DFT results

TiTa3O6 (space group R-3) (temperature: 300, grain: 50) was studied in r²SCAN+U, where its κph ∥ c (300 K, BTE, r2SCAN with Hubbard U) equals 13.50 W m-1 K-1 and its fraction of bulk lattice thermal conductivity retained at a grain size of 50 nm (300 K, r2SCAN+U) equals 33 %.
Within r2SCAN, VW₆O₁₂ (space group P1, #1) (remark: without scattering by spins) is found to have a r2SCAN-BTE κl ∥ a at 300 K of 10.55 W m-1 K-1, a lattice thermal cond. κ_latt ∥ b (T = 300 K, r2SCAN, Boltzmann eq.) of 9.86 W m-1 K-1, a lattice thermal conductivity along [001] at 300 K obtained by solving the BTE with r2SCAN force constants of 9.09 W m-1 K-1, a directionally averaged lattice thermal conductivity κl at 300 K for a monoisotopic composition (Peierls–Boltzmann equation, r2SCAN) of 9.09 W m-1 K-1 and a largest eigenvalue of κ_lat (r2SCAN, phonon BTE, T = 300 K) of 11.70 W m-1 K-1.
Within r2SCAN, the (201) surface of CaPtSi (space group P213) is found to have a work function of 3.9 eV.
Hf2TaRe3 (space group R-3m) was studied in r2SCAN, where its mass density equals 17.10 g cm⁻³, its energy relative to competing phases equals -1 meV per atom, its E_coh per atom equals 7.64 eV per atom and its total density of states (TDOS) at EF equals 0.63 per eV per atom.
A (112)-oriented surface of Hf₂Au₃ (space group I4/mmm, #139) was studied in r²SCAN+rVV10, where its work function equals 4.0 eV.
Ni₃Ge₂ (space group P6̄m2, #187) was studied in PBEsol, where its formation energy from the elements equals -0.3 eV per atom.
Hf₂(CN₂)F₆ (space group I222, #23) was studied in r²SCANh (remark: without LO-TO splitting), where its top zone-centre optical mode equals 2117 cm^-1.
Within HSE06, RbMn₄O₈ (space group C2/m, #12) (remark: without scattering by spins) is found to have an aa component of the lattice thermal conductivity tensor at 300 K (phonon Boltzmann equation, DFT-HSE06) of 11.42 W m-1 K-1, a BTE-calculated LTC along the b axis at 300 K using HSE06 of 13.59 W m-1 K-1, a lattice thermal conductivity along the c axis at 300 K (BTE, HSE06) of 3.00 W m-1 K-1, an isotopically pure mean κL at 300 K (HSE06, BTE) of 8.77 W m-1 K-1 and a HSE06 BTE lattice thermal conductivity κL in the best-conducting direction at 300 K of 13.59 W m-1 K-1.
Na₅Mn₂AlF₁₂ (space group P1̄, #2) was studied in r²SCANh, where its formation energy from the elements equals -3.2 eV per atom.
Within r2SCAN, a (111)-oriented surface of Ta₃Tc (space group P4/nmm, #129) is found to have a surface energy of 3.1 J/m².
LiAl₃GeSb₂ (space group Imm2, #44) (start: r²SCAN) was studied in GW (G0W0@r²SCAN), where its calculated bandgap equals 1.3 eV.
Within r²SCAN+U, aluminium orthovanadate (AlVO₄) (space group P3₁21, #152) is found to have a mass density of 2.54 g cm⁻³ and an energy relative to competing phases of 32 meV per atom.
CuBTe2 (space group I-42d) was studied in TASK, where its calculated offset of the lowest direct gap above the band gap from the TASK meta-GGA equals 0.23 eV.
Within Boltzmann equation in r²SCAN+rVV10, Cs₃InAs₂ (space group P2₁/c, #14) (temperature: 300) is found to have an orientation-averaged phonon thermal conductivity at 300 K from r²SCAN Boltzmann transport calculations of 0.24 W m-1 K-1, a worst-direction phonon thermal conductivity kph at 300 K (Boltzmann transport, r2SCAN) of 0.23 W m-1 K-1, a κph anisotropy ratio (max/min, 300 K, r2SCAN-BTE) of 1.12 and a mode-averaged phonon linewidth normalized by frequency at 300 K in r2SCAN with van der Waals corrections of 7.2 %.
Within r²SCAN+rVV10, Ag₂In₂TiS₄ (space group P4₂/mcm, #132) is found to have a magnetic moment of 0.0 μ_B/atom.
Ba3SiO5 (space group Pa-3) was studied in r²SCAN0, where its formation energy from the elements equals -3.1 eV per atom.